DFT results

compound, system, functional, mean Mg–C distance (defect Mg to 4 C neighbours) [Å]
4H-SiC, "Mg at the Si position, 4H polytype, charge state +1, C_3v symmetry", HSE06 at r²SCAN's lattice, 2.124